First-principles data

According to HSE06 hybrid DFT, Al<sub>2</sub>NP (space group #160) (P = 4 GPa) has a calculated smallest direct gap of 0.329 eV.
At the HSE06 hybrid DFT level, zinc indium tin oxide (ZnIn<sub>2</sub>SnO<sub>6</sub>) (space group #146) shows a calculated smallest direct gap of 3.031 eV and a median energy of the optical transitions of 10.39 eV.
According to WC, iridium pernitride (IrN<sub>2</sub>) (space group #14) (-2.25% (100) biaxial strain) has a calculated smallest direct gap of 0.970 eV.
According to r²SCAN+D3(BJ), C<sub>2</sub>H<sub>6</sub>Cl<sub>5</sub>SeTa (space group #36) (P = 0.5 GPa) has a calculated smallest direct gap of 2.476 eV.